When C on Si's site next to a vacancy of Si in zinc-blende SiGe [F-43m] (an ordered alloy, charge -1, Cs symmetry) is calculated with PBEsol at r²SCAN's lattice (remark: the ground state's spin is unsure; the cell may be too small), the mean distance from C to 4 Ge neighbours (for the defect's C, 64-site cell, one k-point) is 2.090 Å.